Calculations on Ga vacancy (V_Ga) near the heterojunction of pseudomorphic In₀.₅Ga₀.₅As with InP(001) (2.3 Å into the In0.5Ga0.5As from interface 1, at a site bonded to 4 As) with TASK (remark: one site in one model; a metastable level in HSE06; the defect moves or rebonds away from this site; not converged with the cell's size; the same calculation in HSE06 missed its lab check) yield an Et − Ev (+1/0), In₀.₅Ga₀.₅As of 0.55 eV and an Et − Ev (0/-1), In₀.₅Ga₀.₅As of 0.75 eV.
Calculations on a regular As-As bond with added H and OH near the interface of Al2O3 on As-terminated In0.5Ga0.5As(001) (1.2 Å into the In0.5Ga0.5As from interface 1, the upper As-terminated (001) face of In0.5Ga0.5As against Al2O3) with r²SCAN (remark: one site in one model; one charge is only metastable; a lower structure may be missing; includes a wider rearrangement of the stack; the same calculation in HSE06 missed its lab check) yield an Et − Ev (0/-1), In₀.₅Ga₀.₅As of 1.83 eV and an Et − Ev (0/-2), In₀.₅Ga₀.₅As of 0.99 eV.